Computed values

HSE06 predicts that N-vacancy defect near the interface between HfO$_{2}$ and GaN(0001) (GaN side of interface 1, the Ga-face (0001) of GaN facing HfO$_{2}$, 1.5 Å in, 4 Ga neighbours) (remark: one site in one model; this method missed its lab check) has an isotropic Ga-69 hyperfine coupling of the atom with the most spin (charge state -2) of 2477.4 MHz.
HSE06 gives Ga_As near the Al$_{2}$O$_{3}$/In$_{0.5}$Ga$_{0.5}$As(001) heterointerface on the cation-terminated face (Al$_{2}$O$_{3}$ on the lower cation-terminated (001) side of In$_{0.5}$Ga$_{0.5}$As, interface 2, site 0.7 Å into the In$_{0.5}$Ga$_{0.5}$As with a coordination shell of 2 Ga and 2 In) (remark: one site in one model; the defect moves or rebonds away from this site; this method missed its lab check) an isotropic Ga-69 hyperfine coupling of the atom with the most spin (charge state +1) of 497.7 MHz.